First-principles data

FeRhAl2 (P4/mmm) by GGA-PBEsol → bulk modulus 202 GPa
SrMoS3 (Pm-3m) by PET-MAD-S 1.6 (machine-learned potential) → bulk modulus 87 GPa
Ti6Ge2Ta (P-62m) by GGA-PBEsol → bulk modulus 129 GPa
Ru2CoCu5 (P3m1) by PET-OMat-S (machine-learned potential) → bulk modulus 170 GPa
Ni4Pd3In3 (P2/m), on the lattice of Ni4Cu3In3 by r2SCAN meta-GGA → bulk modulus 179 GPa
Ca2In (P-62m), on the lattice of Sr2In by HSE06 hybrid DFT → bulk modulus 11 GPa
Cd4Zn2Se5Te (P3m1) by PET-MAD-S 1.6 (machine-learned potential) → bulk modulus 48 GPa
NbRh2 (Fd-3m) by r2SCAN meta-GGA → bulk modulus 254 GPa
Y2Co5As2 (P4/mmm) by GGA-PBEsol → bulk modulus 138 GPa
PtNi2CuTi4 (P4mm) by r2SCAN meta-GGA → bulk modulus 168 GPa
AgScS2 (P3m1) by GGA-PBEsol → bulk modulus 80 GPa
EuMg2AgSi (I4mm) by SevenNet-0 (machine-learned potential) → bulk modulus 47 GPa